DFT results

CuAl2 (I4/mcm), K diffusion via vacancies, occupying the Al lattice site, associated with a missing Al atom by DFT (r2SCAN) → local magnetic moment on K in the transition state 0 Bohr magnetons, relaxation volume at the saddle point 22.7 Å^3, shortest K-Cu interatomic distance at the saddle point 2.85 angstrom, shortest K-Al interatomic distance at the saddle point 2.92 angstrom